Ba2F5 [Ibam] by HSE12 -> theoretical energy gap 0.00 eV
CaMg3O2S2 [C2] by r²SCAN+rVV10 -> theoretical energy gap 3.26 eV
YSCl [Pmmn] by HSE06+D3 -> theoretical energy gap 3.96 eV
SrCo₂P₂ [P3₂21] by HSE06 -> theoretical energy gap 0.74 eV
Lu₆CoRhNi₄ [I4/mmm] by HSE06 -> theoretical energy gap 0.00 eV
ZrAgAl [P6̄m2], -0.75% axial strain in the [0001] direction by BLYP -> theoretical energy gap 0.00 eV
ordered GaTe₀.₅S₀.₅ [P6₃mc] by rVV10 -> theoretical energy gap 0.49 eV
Nb₃Rh [P4/mmm] by vdW-DF3-opt1 -> theoretical energy gap 0.00 eV [observed: Nb3Rh (A15, Pm-3n): band gap 0 eV (a metal, no gap)]